First-principles data

Task: estimate the PBEsol result for Ir solute substituting for Ta at the screw dislocation with Burgers vector 1/2⟨111⟩ in Ta [Im-3m] (Burgers vector b = 1/2⟨111⟩, ξ = ⟨111⟩, linear defect density of 1 per 8.5 Å).
Answer: distance from Ir to its nearest atom (in the bulk) 2.80 Å and Löwdin charge of Ir (in the bulk) 0.33 e